With GGA-PBEsol, we obtain for Mg2Mn5STe6 in R3m (on the lattice of Mg2Zn5STe6) a lowest Γ-point phonon frequency excluding acoustic modes (imaginary reported as negative) of 12.87 cm⁻¹.
Calculations on AuMg₂Ni in P4/mmm with GGA-PBEsol yield a lowest Γ-point phonon frequency excluding acoustic modes (imaginary reported as negative) of 82.85 cm⁻¹.